{"compound": "Sr2InAl", "space_group": "Amm2", "method": "r2SCAN", "n(In 5s) per atom summed over filled states": 1.4, "centroid of the occupied In 5s PDOS (EF = 0) [eV]": -5.34, "n(In 5p) per atom summed over filled states": 2.9, "centroid of the occupied In 5p PDOS (EF = 0) [eV]": -1.44, "n(Al 3p) per atom summed over filled states": 2.8, "centroid of the occupied Al 3p PDOS (EF = 0) [eV]": -1.31}
{"compound": "Sn4AsTe2S", "space_group": "P2/m, No. 10", "method": "r2SCAN+rVV10", "n(Sn 5s) per atom summed over filled states": 1.8, "centroid of the occupied Sn 5s PDOS (EF = 0) [eV]": -6.24, "n(Sn 5p) per atom summed over filled states": 1.9, "n(As 4s) per atom summed over filled states": 1.7, "centroid of the occupied As 4s PDOS (EF = 0) [eV]": -10.73, "n(As 4p) per atom summed over filled states": 3.6}
{"compound": "Na2RaFeV2O8", "space_group": "C2/m, No. 12", "method": "r2SCAN+U", "n(Fe 3d) per atom summed over filled states": 6.1, "centre of gravity of the occupied Fe 3d states with respect to the top of the valence band [eV]": -3.77, "n(V 3d) per atom summed over filled states": 3.0, "centre of gravity of the occupied V 3d states with respect to the top of the valence band [eV]": -5.09, "n(O 2p) per atom summed over filled states": 5.0, "centre of gravity of the occupied O 2p states with respect to the top of the valence band [eV]": -4.13}
{"compound": "C30H30ClNO6S", "space_group": "P1, No. 1", "method": "r2SCAN+rVV10", "n(N 2p) per atom summed over filled states": 3.4, "centre of gravity of the occupied N 2p states with respect to the top of the valence band [eV]": -5.50, "n(S 3p) per atom summed over filled states": 1.5, "centre of gravity of the occupied S 3p states with respect to the top of the valence band [eV]": -8.05, "n(Cl 3p) per atom summed over filled states": 5.1, "centre of gravity of the occupied Cl 3p states with respect to the top of the valence band [eV]": -3.91}